GeSi5 in #44 (at a pressure of 2 GPa) was studied in GFN1-xTB (tight binding), where its V/N equals 21.9 A^3/atom.
WMoN2 in #156 was studied in PET-MAD-S 1.6 (machine-learned potential), where its V/N equals 11.8 A^3/atom.
Within DFT (PBE), FeNiSi4 in #123 is found to have a maximum local spin moment of 0.000 Bohr magnetons.
GaAlPAs in #25 (uniaxial [010] strain of -2.4%, laterally clamped) was studied in PBE0@PBE, where its calculated direct band gap equals 2.557 eV.
CoNi3O4 in #65 (+1% uniaxial deformation along [001]) was studied in DFT (PBE), where its total magnetic moment per atom equals 1.07 μB/atom.
Within DFT (LDA), RbPbI2Br in #47 (pressure: 1.5 GPa, input structure: P21/m) (remark: doubtful: it includes the strain energy of another functional's geometry) is found to have an enthalpy relative to the Pmmm phase of -0.140 meV/atom.
Ga2S3 in #167 (lattice parameters set to In2S3 values) was studied in PBEsol+D3(BJ), where its calculated band gap equals 0.00 eV. When unstrained Ga2S3 (Cc) is measured, the band gap is 3.2 eV.
L12 TaRh3 in Pm-3m was studied in DFT (PBE), where its formation energy per atom equals -0.60 eV/atom.
Within PBE+D3(BJ), β-GaS is found to have a density ρ of 3.918 g/cm^3, a mean nearest-neighbour (NN) spacing of 2.342 Å, a lattice parameter a of 3.592 Å, a unit cell dimension c of 15.44 Å and a ⟨d_NN⟩ (S site, 3-fold coordination) of 2.342 Å. As measured, GaS (P63/mmc) has a density of 3.86 g/cm³ (hexagonal (lamellar)) and a = 3.587 Å (GaS type).
LaScS2Cl2 in #160 (at a pressure of 6 GPa) was studied in DFT (PBE), where its lattice parameter a equals 4.587 Å, its unit cell dimension c equals 21.86 Å, its density ρ equals 3.988 g/cm^3 and its mean nearest-neighbour (NN) spacing equals 2.658 Å.
Within DFT (PBE), SnSiO4 in F222 (-1% biaxial strain in the (001) plane) is found to have a lattice parameter a of 5.128 Å, a length of lattice vector b of 10.06 Å, a unit cell dimension c of 16.44 Å, a density ρ of 3.301 g/cm^3, a mean nearest-neighbour (NN) spacing of 1.735 Å and a distance from oxygen to the closest atom in its first coordination shell of 1.623 Å.
Within revTPSS, CaCdSn2 in #123 (ε_biax = +1.2% in the (001) plane) is found to have a V/N of 25.2 A^3/atom.
SnGe in #156 (-3.6% uniaxial deformation along [0001]) was studied in DFT (PBEsol), where its D(E) averaged from about 0.2 eV below to about 0.2 eV above E_F equals 0.117 states/eV per atom and its tension-positive uniaxial stress equals -3.509 GPa.
scheelite-type KTcO4 (at a pressure of 6 GPa) was studied in MACE-MPA-0 (machine-learned potential) (remark: without LO-TO splitting), where its highest-frequency Γ mode without LO–TO splitting equals 927 cm⁻¹.
Within SCAN, cubic PbTiO3 in Pm-3m (started as Pmmm) is found to have a compression modulus of 206 GPa. As measured, PbTiO3 (tetragonal perovskite, P4mm) has a bulk modulus of 88 GPa (single crystal, Brillouin light scattering).
A 2D slab of TiSnSSe3 (uniaxial strain of +2% parallel to the shortest primitive vector) was studied in DFT (r2SCAN), where its WF equals 6.11 eV.
Within DFT (PBEsol), wurtzite AlN is found to have a frequency of the lowest Γ-point optical mode (negative values denote imaginary frequencies) of 233.2 cm⁻¹.
tetragonal Nb4N3 was studied in DFT (PBE), where its lattice parameter a equals 4.400 Å, its unit cell dimension c equals 8.651 Å, its density ρ equals 8.203 g/cm^3, its mean nearest-neighbour (NN) spacing equals 2.178 Å, its distance from niobium to the closest atom in its first coordination shell equals 2.163 Å and its longest center-to-vertex distance in the Nb coordination polyhedron equals 2.200 Å. Measurements on Nb4N3 (I4/mmm) find a = 4.382, c = 8.632 Å (tetragonal ordered). Measurements on NbN0.75 (alloy, γ, I4/mmm) find a density of 8.32 g/cm³ (pycnometric).
Within DFT (r2SCAN), Cu2In2S3Se in C2 (remark: doubtful: the gap is so narrow that the bands may be inverted) is found to have an average electron effective mass of 0.06 m0.
InGaSc2N4 in #156 was studied in PET-OMAD-S (machine-learned potential), where its V/N equals 13.8 A^3/atom.
InGaAlSb3 in #156 (-2% uniaxial deformation along [1-100]) was studied in PET-MAD-S 1.6+D3(BJ) (machine-learned potential), where its strain energy E_s equals 2.562 meV/atom and its tension-positive uniaxial stress equals -1.313 GPa.
Within DFT (LDA), Ba2TiSnO6 in #123 (ε_biax = -1% in the (110) plane) is found to have a lattice strain Δd/d_0 of the (110) planes of 0.638 %.
Within DFT (PBE), ZrTaW2Mo4 in #166 is found to have a D(E) averaged from about 0.2 eV below to about 0.2 eV above E_F of 0.622 states/eV per atom.
Within DFT (LDA), GeSb2Se4 in #119 is found to have a formation energy per atom of -0.17 eV/atom.